DFT results

DFT-PBEsol run on Pt lattice-matched in-plane to an V(110) substrate (remark: the same calculation in r2SCAN+rVV10 missed its lab check on wetting; the program warned about an electronic state) finished: adsorption energy per atom of the first monolayer, free-atom reference (positive = exothermic) = 7.43 eV
harmonic transition-state theory on r2SCAN+rVV10//rev-vdW-DF2 run on MeC(NMe)2* + H₂O₂* → MeC(NMe)(NHMe)* + OOH* on Cu(111), HMe-amd: N,N'-dimethylacetamidine, Me-amd: N,N'-dimethylacetamidinate (remark: the same calculation in rev-vdW-DF2 missed its lab check on barriers; a lower minimum lies just before the saddle) finished: base-10 logarithm of the per-site forward rate constant in s⁻¹ at 200 °C and unit coverages = 12.7, base-10 logarithm of the per-site forward rate constant in s⁻¹ at 300 °C and unit coverages = 12.3, base-10 logarithm of the per-site forward rate constant in s⁻¹ at 400 °C and unit coverages = 12.0
DFT-r2SCAN run on fcc-Cu(111)/CsCl-structured RuSi(110) heterointerface, listed from the bottom up, matched at 20:9 surface cells, strained by up to 1.1%, each crystal's close-packed rows turned from the last one's by 14° (remark: this method missed its lab check; an idealized interface) finished: Cu/RuSi work of adhesion, Cu lower and RuSi upper = 2.56 J m-2
HSE06 + transition-state theory with a kT/h prefactor run on a-Al₂O₃/a-InGaZnO₄ interface with a nearby oxygen vacancy, 5.1 Å into the amorphous Al2O3 from interface 2, total charge +1, reaction: H in the O vacancy → the vacancy + H on a nearby anion (remark: one path at one site in one model; not checked against measurements) finished: base-10 logarithm of the zero-point-corrected forward rate in s⁻¹ at 125 °C = -10.5, base-10 logarithm of the zero-point-corrected forward rate in s⁻¹ at 400 °C = -0.7, common logarithm of the zero-point-corrected back-reaction rate in s⁻¹ at 125 °C = 9.4, common logarithm of the zero-point-corrected back-reaction rate in s⁻¹ at 400 °C = 11.1
DFT-HSE06 run on romarchite (SnO), Ar interstitial (Arᵢ) (remark: a lower state may be missing; this method missed its lab check) finished: only stable charge state q = 0.00 e
r2SCAN+rVV10 + harmonic transition-state theory on rescaled rev-vdW-DF2 geometries and vibrations run on near-surface diffusion of H deeper into Co/Si-terminated CoSi(100), 1.3 H atoms/nm², from its most stable site on the surface to that up to 2.15 Å deep, no tunneling (remark: not checked against measurements; the slab may have a lower magnetic state) finished: decadic logarithm of the 200 °C rate coefficient in s⁻¹ = 1.1, decadic logarithm of the 300 °C rate coefficient in s⁻¹ = 3.2, decadic logarithm of the 400 °C rate coefficient in s⁻¹ = 4.6
DFT-r2SCAN run on wurtzite ZnO with Mg on 25% of the cation sites, with the dopants filling whole columns along c, stress-free, Zn36Mg12O48 cell, lowest unconstrained path found for polarization reversal in 48 formula units (remark: not checked against measurements) finished: ferroelectric switching energy barrier = 57.2 meV per formula unit
scalar-relativistic r2SCAN run on an isolated pair of neutral N and Lu atoms, lowest electronic state found, relative to the separate atoms (remark: not checked against measurements) finished: energy relative to the separated atoms at R = 0.5 Å = 740.6 eV, energy relative to the separated atoms at R = 0.6 Å = 407.9 eV, energy relative to the separated atoms at R = 0.7 Å = 229.0 eV, energy relative to the separated atoms at R = 0.8 Å = 128.7 eV, energy relative to the separated atoms at R = 0.9 Å = 72.20 eV, energy relative to the separated atoms at R = 1 Å = 40.39 eV
DFT-r2SCAN run on Si:In (Fd-3m, [In] = 2.3×10²⁰ cm⁻³, 0.463% of Si sites), periodic array of neutral dopants, at the undoped r2SCAN lattice, no spin-orbit coupling (remark: the same calculation in HSE06 missed its lab check) finished: calculated energy gap change due to doping, between the band edges of host character = -0.068 eV
PBE0-D3(BJ)//ωB97X-D3(BJ) run on gas-phase dissociative ionization e⁻ + CoCp2 → CoCp⁺ + Cp + 2 e⁻ (remark: not checked against measurements; a ground state's spin is unsure) finished: thermochemical threshold Eth(0 K) = 10.16 eV
ωB97M-V//ωB97X-D3(BJ) run on the gas-phase dissociative electron attachment e⁻ + SiEt(NMe2)3 → Si(NMe2)3 + C2H5⁻ (remark: not checked against measurements) finished: thermochemical threshold Eth(0 K) = 4.08 eV
HISS run on Si dangling bond (backed by two N and one O) with added OH near the interface of Si4O5N2 on Si(001), 4.1 Å into the amorphous Si4O5N2 from interface 1 (remark: one site in one model; the site was built around H, so may be tight; a lower structure may be missing; not checked against measurements) finished: passivation reaction energy (negative if exothermic) exchanging atoms with O2 molecules and H2 molecules (Fermi level at mid-gap of Si) = -4.01 eV, passivation reaction energy ΔEr (products minus reactants, H₂O source, 1/2 H₂ by-product, EF at mid-gap of Si) = -1.25 eV
transition-state theory on r2SCAN+rVV10 run on glassy SiO₂ of low density, one N2 molecule (remark: not checked against measurements; the glass is a bond-switching model; uncertain by an order of magnitude or more; a real film may be far more permeable; in some cells one of the path's saddles is unconfirmed, so the barrier may be too low, or the top is approximate, as no saddle converged, or what the saddle joins is unconfirmed, or the barrier is only a lower bound for its path) finished: log10 permeability in mol/(m s Pa) at 25 °C (dilute-gas limit, median of 5 cells) = -13.4, log10 permeability in mol/(m s Pa) at 200 °C (dilute-gas limit, median of 5 cells) = -13.6, log10 permeability in mol/(m s Pa) at 400 °C (dilute-gas limit, median of 5 cells) = -13.7, log10 permeability in mol/(m s Pa) at 900 °C (dilute-gas limit, median of 5 cells) = -13.5
ωB97M-V//ωB97X-D3(BJ) run on gaseous BaF2, name: barium difluoride finished: F 2p weight in the hole orbital created by vertical ionization = 89 %, Ba 5p weight in the hole orbital created by vertical ionization = 8 %, RMS radius of the orbital vacated by vertical ionization = 2.0 Å
LAK + Boltzmann transport with a constant mean free path run on hexagonal BaZrSe₃ (space group P6₃/mmc), r2SCAN structure (remark: the same calculation in r2SCAN missed its lab check; without dispersion, so weakly bound layers or chains may lie too far apart; its Fermi surface is small, so slight doping could change this greatly; it has a gap, or nearly one, in some functional, so may be no metal; the mean Hall coefficient's sign depends on the scattering that is assumed; may not be converged) finished: 295 K Hall concentration (unsigned, from the mean Hall coefficient) = 0.00180 ×10²² cm⁻³, ratio of Hall mobility to mean free path (in nm) at 295 K = 11.1 cm²/(V s)
r2SCAN+rVV10 run on single Al atom on free-standing ML 1H-MoSe₂ with one empty Se column, where it lands finished: QTAIM charge of Al = 0.49 e, m_Hirshfeld(Al) = 0.02 μB, net spin magnetization = 1 μB, nearest-neighbour Al–Mo distance = 3.03 Å